| formula | symmetry | case | functional | remark | result |
|---|---|---|---|---|---|
| cubic ScAl | Pm-3m | freestanding 0.45-nm-diameter nanowire oriented along the [110] direction, 4 atoms/cell, cell formula Al2Sc2 | r2SCAN meta-GGA | this method missed its lab check on elements' work functions; magnetic here, unlike the bulk, perhaps spuriously; counted from a Fermi level inside its gap | work function 3.30 eV |
| HfO2 | Pca21 | C on O's site next to a vacancy of O, charge +3, at a 3-fold site of O and a 4-fold site of O, C1 symmetry | r2SCAN meta-GGA | - | bond length C-O (at the defect) 1.414 Å; net spin moment 1 μB |
| amorphous oxide with a metal composition of In:Ga:Zn = 10:1:1 | - | In atom (bonded to 5 O; 3.73 Å from the defect) at interstitial H (charge +1; as a hydroxyl; nearest metals In at 2.5 Å, In at 2.6 Å, In at 2.6 Å, In at 2.7 Å and In at 3.2 Å) | HSE06 on r2SCAN geometries | such values missed their lab check, which had only other elements; a learned potential made the glass | quadrupole coupling C_Q of ¹¹⁵In 250 MHz |
| CH3NH(ads) → CH3N(ads) + H(ads) on Al-terminated NiAl(100) | - | - | rev-vdW-DF2 | not checked against measurements | reaction energy (each species adsorbed separately) 0.26 eV |
| HfC | Fm-3m | Ge migration by the vacancy mechanism, on Hf's site, paired with a vacancy of Hf | r2SCAN meta-GGA | - | Bader charge of Ge (in the lowest state) 0.72 e; magnetic moment of Ge (in the lowest state) 0 μB; relaxation volume (in the lowest state) -4.4 Å³; shortest Ge-C distance (in the lowest state) 2.12 Å |
| the reaction Al(iPr-amd)(C2H5)* → Al(C2H5)* + iPr-amd* on Al-terminated Ni2Al3(10-11) | - | iPr-amd: N,N'-diisopropylacetamidinate | optB88-vdW//rev-vdW-DF2 | the same calculation in rev-vdW-DF2 missed its lab check | activation barrier from the adsorbed reactant 1.10 eV |
| the reaction MoF5* → MoF4* + F* on Si-terminated tetragonal MoSi2(112) precovered with 14.5 F per nm² | - | 1.24 nm² cell | r2SCAN+rVV10//rev-vdW-DF2 | the same calculation in rev-vdW-DF2 missed its lab check on clean surfaces' barriers; the layer has a lower arrangement that the search missed; the surface itself rearranges; counts from the reactant's rearranged layer; the top may be too high, as its layer is in a higher form than the reactant's; may include a further rebuilding of the surface; it binds differently on the clean surface | energy of the transition state less that on the clean surface, both relative to the gas 3.11 eV |
| Ga/Pd(111) (single adatom) | - | - | DFT (PBEsol) | - | distance to the nearest Pd atom (at the easiest hop's saddle) 2.37 Å; height above the clean surface's outermost atom (at the easiest hop's saddle) 1.85 Å; Bader charge (at the easiest hop's saddle) 0.51 e; magnitude of its Hirshfeld spin moment (at the easiest hop's saddle) 0.00 μB |
| β-gallium oxide | C2/m | P dopant on an O site (P_O), O site with 4 Ga ligands, mean bond length 2.01 Å, net spin moment 1 μB when the charge is +4 and 0 μB when it is +3 | DD-r2SCAN | it has rearranged away from the named sites; one charge is never the lowest (negative U); the same atoms are lower as another defect; an unsure charge correction; such values missed their lab check | relaxation energy (charge +4, from the geometry of charge +3) 1.40 eV; relaxation energy (charge +3, from the geometry of charge +4) 1.97 eV |
| amorphous In-Ga oxide (In:Ga = 1:2) | - | Ga atom (bonded to 5 O; 3.56 Å from the defect) at an O vacancy (charge 0; the missing O was bonded to 1 In and 2 Ga; nearest metals Ga at 1.5 Å, In at 1.9 Å, Ga at 2.4 Å, In at 3.2 Å and Ga at 3.6 Å) | LAK on r2SCAN geometries | such values missed their lab check; a learned potential made the glass | quadrupole coupling C_Q of ⁷¹Ga -12.4 MHz |
| lone Au adatom on 1.5% biaxially compressed Cu(111) | - | - | r2SCAN+rVV10 | not checked against measurements | hopping diffusion barrier in the easiest direction 0.053 eV |
| amorphous In-Ga-Zn oxide (In:Ga:Zn = 2:1:3) | - | In atom (bonded to 5 O at 2.04 to 2.28 Å), defect-free, quenched sample 3 | r2SCAN meta-GGA | such values missed their lab check, which had only other elements; a learned potential made the glass | quadrupole coupling C_Q of ¹¹⁵In -216 MHz; field-gradient asymmetry η 0.87 |
| the aqueous cleavage of the Si-Ge bond of Si(GeH3)3-GeH3 (a cluster model of SiGe) by water (helped by NH3) | - | 3 further explicit waters, etchant at 1 mol/L, associative path | r2SCAN-D4/SMD//B3LYP-D4 | this method missed its lab check | Gibbs energy of the product complex relative to the separated reactants (25 °C) -15.5 kJ/mol |
| substrate-free (0001) slab of 4 cation planes cut from hexagonal La2O3 (space group P-3m1) | - | 1 × (3 oxygen replaced by 2 nitrogen) on each side per 53 Å² cell, 2×2 in-plane supercell, Miller indices from a 3.9×3.9×6.1 Å cell | r2SCAN+rVV10 | not checked against measurements; the k-mesh can miss a band edge | electron affinity (from the bulk band edge, mean of both faces) 1.13 eV |
| Co growth on Co(0001) by thermal ALD, half-cycle A: Co(CO)3(NO), half-cycle B: O3 | - | doses: 10 Pa for 2 s then 100 Pa for 10 s, with 5 s purges | a mean-field microkinetic model on RPBE//rev-vdW-DF2 (worse than guessing on published processes) | this model missed its lab check; the growth of metal is probably false, as such processes give oxides; the model has no sink for the precursor's carbon, so any that stays limits growth; unlimited, CVD-like growth from an endless supply of gas | net Co growth per cycle (300 °C) 56 atoms/nm²; net Co growth per cycle (400 °C) 110 atoms/nm² |
| IrH(PF3)4* dissociation to Ir(PF3)4* + H* on N/Ir(111) with 3.7 N atoms/nm² | - | surface cell area 1.61 nm² | r2SCAN+rVV10//rev-vdW-DF2 | this method puts whole depositions too far uphill; an adsorbed state may be short-lived | reaction energy (each species adsorbed separately) -0.87 eV |
| As substituting for Si at the Σ9 (221)[1-10] symmetric tilt grain boundary in diamond-cubic Si | - | substituting for Si 1.6 Å from the boundary plane, charge 0, one solute atom per 1.33 nm² | r2SCAN meta-GGA | not checked against measurements; a carrier is delocalized, so it depends on the cell's size | segregation energy from a substitutional site in bulk Si (negative if bound) 0.00 eV |
| solid Cr(C12H15N)(CO)3 (C12H15N has SMILES C=CCN1CC(C)c2ccccc21) | - | molecular crystal, space group P21/c, Z = 4 in the primitive cell | PBE0-D4//rev-vdW-DF2 | the same calculation in rev-vdW-DF2 missed its lab check on differences between like compounds; a free molecule wasn't fully relaxed | static sublimation energy (no vibrations) 116.9 kJ/mol; sublimation enthalpy at 298 K (estimated as the static energy minus 2RT) 111.9 kJ/mol; D4 dispersion part of the static sublimation energy 105.6 kJ/mol |
| amorphous oxide with a metal composition of In:Ga:Zn = 5:1:3 | - | H atom (neighbours In at 1.86 Å (which has 5 O), Zn at 1.97 Å (3 O); nearest O at 2.82 and 2.92 Å) at an O vacancy holding two H (charge +2; as one H on metal and a hydroxyl; the missing O was bonded to 2 In and 2 Zn; nearest metals In at 1.9 Å, Zn at 2.1 Å, Zn at 2.2 Å, In at 2.6 Å and Zn at 3.7 Å) | LAK on r2SCAN geometries | such values missed their lab check, which had only other elements; a learned potential made the glass | quadrupole coupling C_Q of ²H 0.050 MHz; field-gradient asymmetry η 0.10 |
| gas-phase dissociative ionization e⁻ + PCl2(SMe) → PCl2 + SMe⁺ (rearranged) + 2 e⁻ | - | - | ωB97M-V//ωB97X-D3(BJ) | not checked against measurements | thermochemical threshold energy at 0 K 10.54 eV |
| a regular Ge-Ge bond near the interface of GeO2 on Ge(001) | - | 1.1 Å into the Ge from interface 1, total charge 0, reaction: Ge-Ge + HCl → Ge-Cl + H-Ge | RPBE | one path at one site in one model; may include a change elsewhere in the stack; an end point may not be fully relaxed; not checked against measurements | forward barrier 1.71 eV |
| the aqueous cleavage of the Hf-O bond of Hf(OH)3-OHf(OH)3 (a cluster model of HfO2) by H2PO4⁻ | - | 3 further explicit waters, etchant at 1 mol/L, a path on which the metal first binds the new group | PBE0-D3(BJ)/SMD//B3LYP-D4 | this method missed its lab check; the change with temperature is unreliable; the metal has fewer neighbors than in many solids, so may react far more easily than its film; the metal may hold too few waters; ωB97M-V's barriers on metals are below measured ones; forms with a further bridge, which can be much lower, were left out | log10 of the Eyring rate per bond in s⁻¹ (80 °C, 1 mol/L of etchant) 7.3; log10 of the Eyring rate per bond in s⁻¹ (160 °C, 1 mol/L of etchant) 8.5 |
| cubic Al (aluminum) | Fm-3m | Hf randomly substituted for Al, concentration of 12.0 per 100 host sites | r2SCAN on PBEsol geometries | - | rough share of the projected density of states at the Fermi level (on Al) 48 %; rough share of the projected density of states at the Fermi level (on Hf) 52 % |
| restructured clean monoclinic ZrO2(001) slab | - | recoil ejection of O from the surface, O recoil perpendicular to and away from the surface, site 1.62 Å below the outermost atom, 3 O–Zr surface bonds, cell area 1.07 nm², 0 K | PBEsol on r2SCAN geometries | not checked against measurements | frozen-atom removal energy (to take neutral O far away with every atom frozen) 9.87 eV |
| interstitial Pb atom in amorphous hydrogenated silicon nitride, a-SiN:H, containing 20 at.% H | - | energetically preferred site of each cell, arithmetic mean over cells | HSE06 on r2SCAN geometries | not checked against measurements; the glass is a bond-switching model; the guest binds to a flaw of the glass in some cells | transition level above valence band (+4/+2) 0.35 eV; transition level above valence band (+2/0) 2.34 eV |
| fluorite calcium fluoride | - | F-O pair (F_i–O_F), charge -1, C3v symmetry, local vibrational mode: the 3rd highest of 3, mostly of atoms other than the defect's O and F | HSE06 at r2SCAN's lattice | may lie within the host's longitudinal optical band | harmonic wavenumber 449 cm-1 |
| α-cristobalite SiO2(101) terminated by 4.9 non-geminal single silanol groups per nm² | - | reaction O-Co(C5H5)* + MeOH → O-Co(OMe)* + CpH (co-reactant's ligand exchange; following O-H* + CoCp2 → O-Co(C5H5)* + CpH; the grafted Co is bonded to one O and one OH of the surface), 1.63 nm² surface cell | transition-state theory on r2SCAN+rVV10 | this method missed its lab check on barriers; a spin crossing wasn't calculated; the products lie above the transition state; the reference surface isn't in its lowest form; the reference surface relaxed to a lower form | log10 of the rate of crossing the barrier in s⁻¹ (from the gas at 1 Torr, per free site, 100 °C) 1.2; log10 of the rate of crossing the barrier in s⁻¹ (from the gas at 1 Torr, per free site, 200 °C) 1.0; log10 of the rate of crossing the barrier in s⁻¹ (from the gas at 1 Torr, per free site, 300 °C) 1.0; log10 of the rate of crossing the barrier in s⁻¹ (from the gas at 1 Torr, per free site, 400 °C) 1.0 |
| BAs (F-43m) at 6.25% Ge occupancy of the B site (2.3×10²¹ Ge atoms per cm³) | - | neutral dopants arranged periodically, fixed undoped r2SCAN cell, without spin-orbit interaction | r2SCAN meta-GGA | not checked against measurements | Fermi level above the conduction band edge (undoped host with as many electrons in rigid bands) 0.440 eV; density of states at the Fermi level (undoped host with as many electrons in rigid bands) 9.4e+21 per eV per cm³ |
| wurtzite AlN co-doped with Li (8.33% of cation sites) and Ti (16.7% of cation sites) | - | cell relaxed to zero stress, single Al36Ti8Li4N48 SQS, lowest-energy polarization inversion path found with no imposed uniformity, 48 f.u. | HSE06 on r2SCAN+rVV10 geometries | - | calculated band gap (at the transition state) 2.18 eV |
| amorphous oxide with a metal composition of In:Ga:Zn = 4:1:1 | - | Zn atom (bonded to 5 O at 1.96 to 2.34 Å), quenched structure 6, no defects | HSE06 on r2SCAN geometries | such values missed their lab check; a learned potential made the glass | quadrupole coupling C_Q of ⁶⁷Zn -16.1 MHz |
| rhombohedral LaAlO3 | R-3c | Zn on Al's site, in its lowest form at each charge | HSE06 hybrid DFT | rough, as the host's stress is far from linear; the supercell may bias an open shell's anisotropy; not checked against measurements | lowest principal value of the elastic dipole (positive if it expands the crystal) (charge 0) 5.5 eV; middle principal value of the elastic dipole (positive if it expands the crystal) (charge 0) 13.4 eV; highest principal value of the elastic dipole (positive if it expands the crystal) (charge 0) 15.1 eV |
| zircon-type ZrSiO4 | - | W dopant on a Si site (W_Si), chemical potentials referenced to the elemental phases | rev-vdW-DF2 with HSE06 band edges | not checked against measurements | formation energy with Fermi level in mid gap 4.71 eV; most stable charge with Fermi level in mid gap 2 e |